## Pb2CdS3 (space group Immm), (100) surface, 8.0 Å film
HSE06@PBE results
electron affinity: 3.1 eV

## PdAg3 (space group Pmmn), (100) surface, 4.7 Å film
r2SCAN+SOC results
work function: 4.7 eV